First-principles data

1. Cr$_4$SnSe$_8$ (space group F$\bar{4}$3m), neutral tin on the selenium site (3-fold site), calculated in a cell of 26 atoms: r2SCAN mean density of states in a window of roughly ±0.4 eV centred on E$_F$ 0.192 states/eV per atom, spin polarization near the Fermi level -13.34 %, net spin magnetic moment per cell 26.08 Bohr magnetons, largest local spin magnetic moment μ$_{spin}$ 3.323 Bohr magnetons
2. TiNbMo$_2$Al$_{12}$ (space group I4/mmm), neutral interstitial nitrogen atom, calculated in a cell of 32 atoms: r2SCAN mean density of states in a window of roughly ±0.4 eV centred on E$_F$ 0.278 states/eV per atom
3. C14 Laves phase TiCr$_2$: LDA mean density of states in a window of roughly ±0.4 eV centred on E$_F$ 0.786 states/eV per atom
4. C14 Be$_2$W (space group P6$_3$/mmc), neutral interstitial hydrogen atom, calculated in a cell of 36 atoms: PBEsol mean density of states in a window of roughly ±0.4 eV centred on E$_F$ 0.217 states/eV per atom
5. ZrMoS$_2$Te$_2$ (space group P3m1), neutral sulfur monovacancy (next to 3 Zr), calculated in a cell of 24 atoms: LDA mean density of states in a window of roughly ±0.4 eV centred on E$_F$ 0.420 states/eV per atom
6. CaAgAl$_6$ (space group P4/mmm), germanium-for-aluminum substitution (4-fold site), 1 out of 24: LDA mean density of states in a window of roughly ±0.4 eV centred on E$_F$ 0.281 states/eV per atom
7. Nb$_5$Si$_2$P (space group Fmmm), antimony-for-phosphorus substitution, 1 out of 4: r2SCAN mean density of states in a window of roughly ±0.4 eV centred on E$_F$ 0.495 states/eV per atom
8. InSb$_2$Te$_4$, neutral indium monovacancy in a sheet, calculated in a cell of 28 atoms: MS0 mean density of states in a window of roughly ±0.4 eV centred on E$_F$ 0.281 states/eV per atom